First-principles data

Compound; Space group; Functional; Remark; Energy of mixing from Zr3TaC and Ge3TaC in the Pm-3m structure [meV/atom]
ZrGe5Ta2C2; I4/mmm; PBEsol; doubtful: the cell and its end members may not have kept one structure; -121.3